Calculated properties

At the DFT-r2SCAN level, BaSr2PdO5 in Immm shows a ΔEf of -2.29 eV atom⁻¹.
At the DFT-HSE06 level, Rb2CdGeSe4 in I-4 (I-4-type order, 100% pairs of dissimilar atoms) shows a volume per atom of 33.0 Å³/atom.